crystal & symmetry & system & method & remark & energy relative to the P3m1 phase [meV atom⁻¹] \\
\hline
2H-silicon carbide & P63mc & hexagonal wurtzite as starting point & WC & doubtful: it includes the strain energy of another functional's geometry & 3.13 \\